Crystal & Space group & Case & Method & Remark & Result \\
\hline
AgAuGa2Se4 & I-4 & +2.25% uniaxial strain along [100] & r2SCANh & doubtful: the step to a band edge, which was taken from another method's bands, may not hold here & calculated band gap 0.65 eV \\
rhombohedral AmBi & R$\bar{3}$m & - & DFT-LDA & - & energy of formation -0.61 eV per atom \\
CdBr$_2$ & - & free-standing 2D crystal & HSE06 hybrid DFT & - & calculated band gap 4.29 eV \\
rhombohedral LiScSeTe & R3m & - & PET-OMat-S+D3(BJ) (machine-learned potential) & - & energy of formation -1.11 eV per atom \\
tetragonal TiTaNiSi$_5$ & P4/mmm & - & GGA-PBEsol & - & volume 13.5 Å³ per atom \\
Cs2CuBrCl6 & I4/mmm & +1.5% shear strain between [001] and [100] & GGA-PBEsol & - & energy relative to the unstrained cell 0.105 meV/atom; shear stress 0.073 GPa \\
cubic LiLuNiSi & F$\bar{4}$3m & - & r2SCAN meta-GGA & - & mean electron mass 0.62 electron masses \\
CsK3Cl8F4 & I4/mmm & - & HSE06 hybrid DFT & - & energy of formation -1.40 eV per atom \\
rhombohedral Sc$_4$NiPt$_2$Cu & R$\bar{3}$m & - & PET-OMat-S (machine-learned potential) & - & bulk modulus 115 GPa \\
KBiZr2O6 & R3 & - & HSE06 hybrid DFT & - & calculated band gap 4.92 eV \\
orthorhombic K$_2$TeI$_2$Br$_2$ & Pmmn & - & GGA-PBEsol & - & mean electron mass 0.51 electron masses \\
orthorhombic SrMgSn$_2$Se$_4$ & Cmmm & under biaxial strain of +1.5% in the (100) plane & GGA-PBEsol & - & energy relative to the unstrained cell 3.654 meV/atom; mean in-plane stress, positive in tension 1.520 GPa \\